Calculated properties

crystal	symmetry	case	functional	remark	result
the reaction Al(CH3CH(CH2)CH3)(CH2CHCH2)* → Al(CH2CHCH2)* + CH3CH(CH2)CH3* on Al/Ir-terminated IrAl(110)	-	-	harmonic transition-state theory on r2SCAN+rVV10//rev-vdW-DF2	the same calculation in rev-vdW-DF2 missed its lab check on barriers	log10(k_f/s⁻¹) at 200 °C 1.9; log10(k_f/s⁻¹) at 300 °C 3.8; log10(k_f/s⁻¹) at 400 °C 5.1; base-10 logarithm of the per-site reverse rate constant in s⁻¹ at 300 °C and unit coverages 7.2
gaseous Ru(PH3)	-	name: (phosphine)ruthenium	PBE0-D3(BJ)//ωB97X-D3(BJ)	not checked against measurements; a species has a lower, rearranged form	IE_v 6.31 eV; adiabatic ionization energy 6.14 eV; vertical electron affinity 0.60 eV
amorphous In-Ga oxide (In:Ga = 1:2)	-	O atom (bonded to 1 In and 3 Ga; 2.71 Å from the defect) at an O vacancy holding one H (charge +1; as H on metal; the missing O was bonded to 1 In and 3 Ga; nearest metals Ga at 2.1 Å, Ga at 2.1 Å, In at 2.2 Å, Ga at 2.4 Å and Ga at 3.2 Å)	DFT (r2SCAN)	not checked against measurements; a learned potential made the glass; without the cell's charged background, about 0.2 eV higher per unit of positive charge; with the core hole its sign may differ	ΔE_B(O 1s, initial state) with respect to the pristine-film O average 0.09 eV; initial-state ΔBE(O 1s) vs. the same atom without the defect 0.17 eV
N2H4* → 2 NH2* on O-precovered Mo(110) (8.0 O/nm²)	-	1.12 nm² of surface per periodic cell	RPBE//rev-vdW-DF2	not checked against measurements	Δ_rE for separately adsorbed species -2.01 eV
Rh-substituted θ-CuAl₂(001) (Al-terminated, one Al → Rh, site depth 2.3 Å)	-	-	rev-vdW-DF2	-	vertical offset of Rh above the highest atoms of the clean substrate -2.54 Å; Rh offset from the lattice site 0.42 Å; shortest Rh–Al distance 2.45 Å; shortest Rh–Cu distance 2.66 Å; Bader net atomic charge Q(Rh) -1.67 e; maximum host-atom displacement 0.45 Å
monolayer WSe₂ with an adsorbed Ti_2 cluster	-	lowest in energy among the flat-lying isomers	r2SCAN+rVV10	-	smallest Ti-Ti separation within the cluster 2.89 Å; shortest distance to a surface Se atom 2.41 Å; net atomic charge summed over the cluster, Bader method 1.63 e; net spin magnetization of the cluster by Hirshfeld partitioning 0.4 Bohr magnetons; energy to detach the cluster from the support with its shape held frozen (positive if bound) 2.76 eV
amorphous Ta₂O₅ with 4.7 OH/nm²	-	MoO2Br2 adsorbed, surface cell area 1.27 nm²	transition-state theory on ωB97M-V//r2SCAN+rVV10	not checked against measurements; includes a surface proton's move; one patch of a glass that a learned potential made; the slab has a lower form	Arrhenius E_a for molecular desorption at 250 °C 1.32 eV; log10 k_des (k_des in s⁻¹) for desorption of the intact molecule at 150 °C 2.8; log10 k_des (k_des in s⁻¹) for desorption of the intact molecule at 250 °C 5.8; log10 k_des (k_des in s⁻¹) for desorption of the intact molecule at 350 °C 7.8; log10 k_des (k_des in s⁻¹) for desorption of the intact molecule at 450 °C 9.3
the gas-phase reaction [TiCl4]2 → 2 TiCl4	-	-	PBE0-D3(BJ)	not checked against measurements; the dimer is a loose pair	enthalpy of dissociation at 298 K 13.0 kJ mol⁻¹; reaction entropy change at 298 K, 1 bar 128 J/(mol K)
amorphous form of InGaZnO₄	-	Zn atom (bonded to 5 O; to 4 O without the defect; 3.74 Å from the defect) at an O vacancy (charge +2; the missing O was bonded to 1 In and 2 Ga; nearest metals Ga at 1.9 Å, Ga at 2.2 Å, In at 2.3 Å, Zn at 2.8 Å and Zn at 2.9 Å)	DFT (r2SCAN)	not checked against measurements; a learned potential made the glass; without the cell's charged background, about 0.2 eV higher per unit of positive charge; with the core hole its sign may differ	ΔE_B(Zn 1s, initial state) with respect to the pristine-film Zn average 0.03 eV; initial-state ΔBE(Zn 1s) vs. the same atom without the defect -0.35 eV
cyclo-C(CHCH₃)CHCHCHCH_ads at the Ni(111) surface	-	-	RPBE//rev-vdW-DF2	the same calculation in rev-vdW-DF2 missed its lab check	adsorption energy (negative values indicate binding) -0.86 eV; formation energy relative to CH₄(g) and H₂(g) 8.17 eV
*SiCl₂ → *SiCl + *Cl over Ru(0001)	-	-	r2SCAN+rVV10//rev-vdW-DF2	the same calculation in rev-vdW-DF2 missed its lab check	activation energy (E_a) relative to the adsorbed reactant state 0.08 eV; E_TS − E(gas-phase reactant) -3.82 eV
amorphous Si₃N₄, surface groups: 4.3 NH₂/nm² + 4.3 NH/nm²	-	reaction N-H* + MoO2Br2 → N-MoO2Br* + HBr at a full inhibitor layer of acetylacetone (enol) (bound by Hacac + NH2* → C5H7O2* + NH3; 3.4 per nm²), 10 Pa gas pressure, 1.16 nm² cell	transition-state theory on r2SCAN+rVV10	not checked against measurements; a higher saddle may lie on the way; an unconfirmed saddle; its edge-sharing tetrahedra may be unusually reactive; one patch of a glass that a learned potential made; other bonds change too; the separated products may be too high; the slab has a lower form; with estimated vibrations	log10 of the net turnover frequency in s⁻¹ at 250 °C, neglecting competing reactions -14.0; log10 of the net turnover frequency in s⁻¹ at 400 °C, neglecting competing reactions -10.9; log10 of the net turnover frequency in s⁻¹ at 550 °C, neglecting competing reactions -8.9
bare TiN(100)	-	reaction MoOCl4 → MoOCl3* + Cl* at a full inhibitor layer of pyridine (bound by pyridine → C5H4N* + ½ H2; 4.5 per nm²), 1.78 nm² cell, gas at 10 Pa	transition-state theory on optB88-vdW//r2SCAN+rVV10	not checked against measurements; each molecule is taken to wait as the bound ion; its electronic state is in doubt; the adsorbed precursor is ionized, so this holds only at about one per cell; with estimated vibrations	Arrhenius activation energy for reaction from the adsorbed state (400 °C) 0.90 eV; base-10 logarithm of the unimolecular rate constant from the adsorbed state in s⁻¹ at 400 °C 4.2; log10 of forward reaction events per site per second at 400 °C, disregarding the reverse reaction 3.8
reaction Ir(acac)3* + H* → Ir(acac)2* + Hacac* on Ir(211)	-	Hacac: acetylacetone (enol), acac: acetylacetonate	r2SCAN+rVV10//rev-vdW-DF2	this method puts whole depositions too far uphill	Δ_rE for separately adsorbed species -3.06 eV
diffusion of the Mo self-interstitial along the (211) twin boundary in C11b MoSi2	-	-	DFT-PBEsol	not checked against measurements; the defect's lowest form includes an antisite, and might come apart; may depend on the cell's width	migration barrier E_m, [12̄0] direction 2.40 eV; migration barrier E_m, [215̄] direction 2.40 eV; lowest-direction migration energy relative to bulk 1.17 eV; migration barrier in the easiest direction minus the bulk's, plus the segregation energy -4.09 eV
hydroxylated α-Al₂O₃(0001) surface (15.3 bridging OH nm⁻²)	-	reaction O-H* + O-InMe2* → (O)2InMe* + CH4 (later ligand exchange; following O-H* + InMe3 → O-InMe2* + CH4; the grafted In is bonded to one O and one OH of the surface), 1.37 nm² supercell	r2SCAN+rVV10	not checked against measurements	reaction energy with products at infinite separation -0.45 eV; energy of reaction to the adsorbed products (desorption not included) -0.65 eV; desorption energy E_des (gaseous product) 0.20 eV
one Rh adatom on free-standing monolayer 1H-MoS₂ with one Mo replaced by Re	-	as adsorbed, periodic sheet model with 81 atoms	HSE06+rVV10 on r2SCAN+rVV10 geometries	-	highest occupied eigenvalue aligned to the electrostatic vacuum potential on the atom's side -5.90 eV; LUMO level, with the atom-side vacuum level as zero -4.19 eV
gaseous VCl4	-	name: vanadium tetrachloride	binary-encounter-Bethe (BEB) theory on Hartree-Fock orbitals with an ωB97M-V threshold	not checked against measurements; its ionization threshold is unsure; Hartree-Fock's electronic state may differ from DFT's	maximum total ionisation cross section by electron impact 15.5 Å²; electron impact energy at maximum σ_ion 72 eV
the reaction CHCHC(O)CHCC* + O* → CCHC(O)CHCC* + OH* on Rh(211)	-	-	optB88-vdW//rev-vdW-DF2	the same calculation in rev-vdW-DF2 missed its lab check	ΔE‡ from the separately adsorbed reactants 1.40 eV
Ni diffusion along the Σ9 (221)[1-10] symmetric tilt grain boundary in fcc Ag	-	-	DFT (r2SCAN)	this method missed its lab check	E(substitutional Ni) − E(most stable Ni state there) 0.00 eV; excess energy of interstitial or interstitialcy Ni over the most favorable Ni state there 0.18 eV
Al	Fm3̄m	(111) cleavage through a layer of substitutional Ti on Al sites, 3.63 Ti atoms/nm² (1 per 4 primitive surface cells), charge-neutral supercell, cleaved between atomic layers 2.30 Å apart	RPBE on rescaled r2SCAN geometries	not checked against measurements; may be of another magnetic state	change in work of separation per Ti solute atom vs. the undoped crystal, without surface relaxation 0.46 eV; ideal cleavage strength (rigid separation, estimated at the opening where the r2SCAN stress peaks) 12.6 GPa; peak traction change Δσ_max/σ_max,0 relative to the pure crystal (estimated at the r²SCAN peak opening) 16.4 %
HfO₂ (polar orthorhombic, No. 29) doped with Sc and Nb on 12.5% and 12.5% of the cation sites respectively	-	unstressed, disorder represented by a single Hf₂₄Sc₄Nb₄O₆₄ quasirandom cell	DFT (LDA)	-	mean static dielectric constant at fixed strain 23.0; κ along the long axis a (static, fixed strain) 20.9; clamped static relative permittivity along b 25.4; polar-axis (c) static dielectric constant, strain-clamped 22.9
Rh1 Si1	Pnma	hydrogen displaced off-center from the rhodium lattice site	PBEsol + defect scattering theory	not checked against measurements; only the initial slope, as a whole at.% may add far less	average residual resistivity per at.% over crystal directions, dilute limit 152 μΩ cm per at.%
[Ta(NO₃)(OH)₄(H₂O)] dissolved in water	-	distorted octahedral, singlet, ligand bound by 1 O; ligand, in any protonation state: nitrate	B3LYP-D4/C-PCM with no outer waters	-	length of the O–H bond to the most positive H atom 0.972 Å; E_ZPE 241.3 kJ mol⁻¹; tantalum coordination number (CN) 6
Al3 Sc1	Pm3̄m	freestanding 3.07 nm thick membrane with (111) surface orientation, made, decomposed using atomic-sphere projections, conduction along [101̄] at 300 K, film of 13 atomic planes	DFT (r2SCAN)	-	layer-resolved ballistic conductance fraction (layer 1 from the top, mixed Al–Sc plane) 8.8 %; layer-resolved ballistic conductance fraction (layer 2 from the top, mixed Al–Sc plane) 8.1 %; layer-resolved ballistic conductance fraction (layer 3 from the top, mixed Al–Sc plane) 6.3 %; layer-resolved ballistic conductance fraction (layer 4 from the top, mixed Al–Sc plane) 6.6 %; layer-resolved ballistic conductance fraction (layer 5 from the top, mixed Al–Sc plane) 8.0 %; layer-resolved ballistic conductance fraction (layer 6 from the top, mixed Al–Sc plane) 8.2 %
dissociation of cyclo[CH(SiH₃)CHCHCHCH]* into cyclo[CH(SiH₂)CHCHCHCH]* and H* on Si-terminated C54-TiSi₂(111)	-	-	RPBE//rev-vdW-DF2	not checked against measurements	Δ_rE for separately adsorbed species -0.29 eV
Pb1 Pd3	Pm3̄m	r2SCAN-relaxed structure	r2SCAN + Boltzmann transport with a constant mean free path	this method missed its lab check	ordinary Hall coefficient for ω_cτ ≪ 1 at 295 K (R_H < 0 for electrons) 61.1 ×10⁻¹⁰ m³/C
OH-terminated α-cristobalite SiO₂(101) (4.9 single silanols/nm²)	-	etch step (*CH2)(*O)2SiF + H2O(g) → (*O)2SiF(OH) + *CH3 (H2O breaking the Si-C back bond; CH2 in place of one of the site's O neighbours), 1.63 nm² supercell	transition-state theory on ωB97M-V//r2SCAN+rVV10 with a CCSD(T) cluster correction	r2SCAN+rVV10 missed its lab check on barriers	log10(rate/s⁻¹) per free site, from the gas at 1 Torr and 25 °C -33.8; log10(rate/s⁻¹) per free site, from the gas at 1 Torr and 250 °C -18.5; log10(rate/s⁻¹) per free site, from the gas at 1 Torr and 600 °C -10.2; log10 of the first-order rate constant in s⁻¹ for reaction of the adsorbed reactant at 25 °C -30.9; log10 of the first-order rate constant in s⁻¹ for reaction of the adsorbed reactant at 250 °C -12.4; log10 of the first-order rate constant in s⁻¹ for reaction of the adsorbed reactant at 600 °C -2.5
decomposition of adsorbed SiH₂OC(CH₃)(CHC(CH₃)(O)) to adsorbed SiHOC(CH₃)(CHC(CH₃)(O)) and adsorbed H on the Ru/Si-terminated (110) face of RuSi in the CsCl structure	-	-	RPBE//rev-vdW-DF2	not checked against measurements	Δ_rE for separately adsorbed species 0.20 eV
gaseous Ru(C4H6)(CO)2⁺	-	doublet, cation of: (butadiene)dicarbonylruthenium	ωB97X-D3(BJ)	-	Ru Hirshfeld charge 0.39 e; Hirshfeld charge on the butadiene ligand 0.42 e; Hirshfeld charge per carbonyl ligand 0.09 e; Hirshfeld N_α − N_β for the Ru atom 0.97; Hirshfeld spin population on the butadiene ligand 0.02; Hirshfeld spin population ρ_s of each carbonyl 0.00
an isolated pair of neutral He and Li atoms	-	lowest electronic state found, relative to the separate atoms	scalar-relativistic LDA	not checked against measurements	potential energy of interaction with the atoms 0.05 Å apart 1369.1 eV; potential energy of interaction with the atoms 0.07 Å apart 892.9 eV; potential energy of interaction with the atoms 0.1 Å apart 549.8 eV; potential energy of interaction with the atoms 0.125 Å apart 398.7 eV; potential energy of interaction with the atoms 0.15 Å apart 303.7 eV; potential energy of interaction with the atoms 0.2 Å apart 195.2 eV
a 5-layer stack of MoS2 in AbA BcB CaC AcA CbC stacking	-	sites lettered from the bottom, anions in capitals	DFT (LDA)	not checked against measurements; the LDA lacks long-range dispersion	layer-layer binding energy per vdW interface 12.66 meV/Å²